Calculated properties

a free-standing (001) film of 6 cation layers cut from monoclinic (P21/c) HfO2 (2×1 cell, bare, doped with 1 Ca for Hf and 1 O vacancy per 53 Å² cell, dopants in the outermost cation layer) was studied in LDA on r2SCAN+rVV10 geometries (remark: not checked against measurements), where its incorporation energy per Ca dopant from rocksalt CaO, with monoclinic HfO2 as by-product equals -1.210 eV per Ca and its change in vacuum-level discontinuity on dopant incorporation (surface near the dopants minus remote surface) equals -0.88 eV.
Within LDA on r2SCAN+rVV10 geometries, an unsupported (10-10) nanosheet of 6 cation layers taken from the wurtzite polymorph of ZnO (P6_3mc) (2x1 cell, bare film, Ca-doped at 1 Zn sites, cell area 34 Å², dopants at the surface cation sites) (remark: not checked against measurements) is found to have a solution energy (taking up rock-salt CaO and giving off wurtzite ZnO) of 0.110 eV per Ca and a change in vacuum-level discontinuity on dopant incorporation (surface near the dopants minus remote surface) of -1.96 eV.
a free-standing (001) film of 6 cation layers cut from monoclinic (P21/c) Hf0.5Zr0.5O2 (Hf and Zr in alternate planes, 2×1 cell, bare, doped with 1 Ca for Hf and 1 O vacancy per 53 Å² cell, dopants in the second cation layer at the face with the lower vacuum level before doping) was studied in LDA on r2SCAN+rVV10 geometries (remark: not checked against measurements), where its incorporation energy per Ca dopant from rocksalt CaO, with monoclinic HfO2 as by-product equals 0.550 eV per Ca and its doping-induced change in the vacuum-level step (face with the higher undoped vacuum level minus face with the lower) equals -0.50 eV.